Calculated properties

In1 Sr2 Te4 Y1 [P2/m] by PET-OMat-S (machine-learned potential) → modulus of rigidity (Hill average) 19.91 GPa, isotropic Young's modulus in the Voigt–Reuss–Hill (VRH) scheme 49.37 GPa, Poisson's ratio (Voigt–Reuss–Hill average) 0.240, longitudinal wave speed c$_L$ in a polycrystal 3.355 km/s, polycrystalline shear wave velocity 1.962 km/s, Debye temperature (elastic) 196.7 K
ordered Hf$_{0.5}$Zr$_{0.5}$IrCoPb [P$\bar{4}$m2] by r²SCAN (remark: doubtful: it relaxed to a cell whose proportions differ from the given one's by over 8%) → DOS near E$_F$ (about ±0.2 eV) 0.089 states/eV per atom, spin polarisation of the electronic states near the Fermi level 98.37 %, modulus of rigidity (Hill average) 51.86 GPa, isotropic Young's modulus in the Voigt–Reuss–Hill (VRH) scheme 141.1 GPa, elastic stiffness c11 256.4 GPa, elastic stiffness c12 99.80 GPa
Cd2 Hg1 Te3 [Imm2] by HSE06 → theoretical band gap 1.04 eV
As1 Cu1 Ga2 S2 [I$\bar{4}$m2] by MVS → harmonic average of the effective mass of holes over crystal directions 0.452 m_0
Cl1 Nd1 S1 [P4/nmm] by SevenNet-0 (machine-learned potential) → cell volume per atom 22.7 Å^3/atom
Ta7 Ti1 [P4/mmm] by SevenNet-l3i5 (machine-learned potential) → cell volume per atom 18.1 Å^3/atom
Nb3 Sb2 [R$\bar{3}$m] by r²SCAN → cell volume per atom 21.4 Å^3/atom
Ba1 O8 P2 Pb2 [R3m] by r²SCAN → enthalpy of formation -2.48 eV atom⁻¹
Al4 Ir1 Rh3 [P4/mmm], under biaxial strain of -1% in the (110) plane by r²SCAN → DOS near E$_F$ (about ±0.2 eV) 0.260 states/eV per atom, E$_{strain}$ 3.673 meV atom⁻¹, mean in-plane normal stress in the tension-positive convention -4.489 GPa
Co6 Ni1 Ti5 [Immm], at 1.5 gigapascals by r²SCAN → maximum distance from Ni to its first-shell neighbors 2.647 Å, relative volume variation -0.731 %
Fe4 Hf3 Sn1 [R$\bar{3}$m], at the lattice parameters of Hf$_3$Fe$_4$Al by HSE06 → theoretical direct band gap 1.339 eV
Sr4Hf3O10 [I4/mmm], -1% biaxial strain in the (110) plane by MACE-MPA-0 (machine-learned potential) → E$_{strain}$ 2.557 meV atom⁻¹, mean in-plane normal stress in the tension-positive convention -2.821 GPa
Bi2 Sb2 Sc2 Te9 [Cm], at 1 gigapascals by LDA → theoretical band gap 0.52 eV
N6 S2 Te1 Ti6 [P$\bar{3}$1m] by r²SCAN → lowest Γ-point phonon frequency excluding acoustic modes (imaginary reported as negative) -143.5 cm-1
ordered Mg$_{0.5}$Zn$_{0.5}$Ti$_2$Ag [R$\bar{3}$m] by HSE06 (remark: doubtful) → elastic stiffness c44 26.70 GPa, Poisson's ratio (Voigt–Reuss–Hill average) 0.336, longitudinal wave speed c$_L$ in a polycrystal 4.920 km/s, polycrystalline shear wave velocity 2.447 km/s, Debye temperature (elastic) 315.0 K
Ir2 Ta1 [Cmcm] by r²SCAN → DOS near E$_F$ (about ±0.2 eV) 0.549 states/eV per atom
Ag2 C3 S3 [P$\bar{1}$], at the lattice parameters of Cu$_2$C$_3$S$_3$ by r²SCAN → DOS near E$_F$ (about ±0.4 eV) 0.172 states/eV per atom
In2 Pd3 Sn3 [R$\bar{3}$m] by LDA → theoretical band gap 0.00 eV
Au2 Co1 Cu3 Sn6 [P3m1] by MACE-MPA-0 (machine-learned potential) (remark: without LO-TO splitting) → highest optical phonon frequency at Γ 203 cm-1
As3 Sc2 Zr1 [I4/mmm], at the lattice parameters of Sc$_2$TiAs$_3$ by HSE06 → DOS near E$_F$ (about ±0.2 eV) 0.220 states/eV per atom
C11H8BrN3O [P-1], at 4 GPa by rev-vdW-DF2 (remark: doubtful) → conduction-band effective mass 2.37 m_0
Ti3Al [P63/mmc], +0.5% biaxial strain in the (11-20) plane by EAM (force field) → E$_{strain}$ 0.589 meV atom⁻¹, mean in-plane normal stress in the tension-positive convention 1.097 GPa
Mn2 Se4 Sn1 [I$\bar{4}$2m] by PBEsol → cell volume per atom 25.1 Å^3/atom
Cs1 Hg1 Li1 Te2 [I$\bar{4}$m2] by PBEsol → conduction-band effective mass 0.11 m_0
O2 Sc1 [C2/m], under biaxial strain of +2.4% in the (001) plane by HSE12 → cell volume per atom 10.7 Å^3/atom
C2H8ClN5O [P-1], -4.5% uniaxial strain along [001] by r2SCAN+D3(BJ) (remark: doubtful) → conduction-band effective mass 4.04 m_0
ordered Mg$_{0.2}$Hg$_{0.8}$S$_{0.8}$Te$_{0.2}$ [I$\bar{4}$m2] by PBEsol → cell volume per atom 26.5 Å^3/atom
HfZrTiSiO8 [I-4] by r²SCAN → enthalpy of formation -3.51 eV atom⁻¹
UCoGa [P-62m], +0.8% biaxial strain in the (0001) plane by PBEsol → relative change in the (0001) interplanar spacing -0.751 %
Ge1 Sb3 Zn4 [Pm$\bar{3}$m] by MN12-SX (remark: doubtful) → DOS near E$_F$ (about ±0.2 eV) 0.366 states/eV per atom
Fe3 Mn1 Si4 [R3] by TM (remark: doubtful: it includes the strain energy of another functional's geometry) → enthalpy of formation -0.63 eV atom⁻¹
Ge1 Ni3 Te2 [P6$_3$/mmc] by r2SCAN+D3(BJ) → enthalpy of formation -0.27 eV atom⁻¹